{"formula": "triclinic ordered Cu2ZnSnSe3.5S0.5", "sg": "P1", "case": "at 1.5 GPa", "xc": "PET-MAD-S 1.6 (machine-learned potential)", "remark": "without LO-TO splitting", "top zone-centre optical mode [cm⁻¹]": 302}
{"formula": "tetragonal HfRhPtIn", "sg": "I-4m2", "xc": "DFT (LDA)", "formation energy [eV per atom]": -0.8}